Simulation summary

- Sc3Al2GaN6 [R3], neutral Ga-on-Sc antisite, 24-atom cell, from the pure elements: SevenNet-l3i5+D3(BJ) (machine-learned potential) formation enthalpy 2.15 eV
- Mo2CuNiAl8 [P4/mmm], neutral Ni-on-Mo antisite (next to 8 Al and 2 Cu), 24-atom cell, from the pure elements: DFT (LDA) (remark: doubtful: it includes the strain energy of another functional's geometry) formation enthalpy 1.04 eV
- GaAlO3 [P1], neutral Al-on-Ga antisite (6-fold site), 30-atom cell, from the pure elements: DFT (LDA) (remark: doubtful: it includes the strain energy of another functional's geometry) formation enthalpy -2.99 eV
- trigonal TiSiC<sub>2</sub> [P3m1], neutral Si monovacancy (V<sub>Si</sub>), 36-atom supercell, elemental reference states: MACE-MPA-0 (machine-learned potential) formation enthalpy 5.04 eV
- Al10Sb5PAs4 [P1], neutral P-on-As antisite (site 4 of 4), 40-atom cell, from the pure elements: WC (remark: doubtful: it includes the strain energy of another functional's geometry) formation enthalpy -0.12 eV
- Ti2IrPdSi4 [Pm], neutral Si interstitial, 32-atom cell, from the pure elements: LAK (remark: doubtful: it includes the strain energy of another functional's geometry) formation enthalpy 1.61 eV
- half-Heusler TiPtSn, neutral Sn monovacancy (V<sub>Sn</sub>), 24-atom supercell, elemental reference states: MACE-MPA-0+D3(BJ) (machine-learned potential) formation enthalpy 4.02 eV
- monoclinic Na<sub>5</sub>ReO<sub>6</sub> [C2/m], neutral O monovacancy (V<sub>O</sub>) (site 2 of 2), 36-atom supercell, elemental reference states: DFT (PBE) formation enthalpy 4.44 eV
- TaW3Se8 [Pmm2], neutral Se vacancy (site 4 of 4), 24-atom cell, from the pure elements: SevenNet-0 (machine-learned potential) (remark: doubtful: it includes the strain energy of another functional's geometry) formation enthalpy 2.77 eV
- cubic Mo<sub>6</sub>AlSi [Pm-3], neutral Mo on the Al site (Mo<sub>Al</sub>), 32-atom supercell, elemental reference states: DFT (PBE) formation enthalpy 2.11 eV
- ordered RuCl1.5Br1.5 [Amm2], neutral bromine vacancy (VBr) (site 2 of 2), 32-atom cell, from the pure elements: rev-vdW-DF2 formation enthalpy 2.40 eV
- hexagonal ordered Hf<sub>0.5</sub>Ti<sub>0.5</sub>B<sub>2</sub> [P6/mmm], neutral B monovacancy (V<sub>B</sub>), 24-atom supercell, elemental reference states: SCAN (remark: doubtful: it includes the strain energy of another functional's geometry) formation enthalpy 3.71 eV